DFT results

GaN, pair made of gallium-site magnesium and nitrogen-site arsenic, charge 0, spin 1/2, about C3v symmetry, nucleus: Ga with 4 N at 1.94 to 1.95 Å, 4.64 Å from the atom with the most spin, mean of 6 alike | r2SCAN on HSE06 geometries | ⁶⁹Ga quadrupole coupling constant: 2.53 MHz | spin density integrated over the atom's Voronoi cell: 0.001 electrons
β-Ga2O3 (space group C2/m), Au on Ga's site, charge -1, spin 1/2, on the Ga site with 6 O at a mean 2.00 Å, about C1 symmetry, nucleus: Ga with 4 O at 1.80 to 1.86 Å, 3.38 Å from the atom with the most spin | r2SCAN on HSE06 geometries | ⁶⁹Ga quadrupole coupling constant: 20.8 MHz | spin density integrated over the atom's Voronoi cell: 0.004 electrons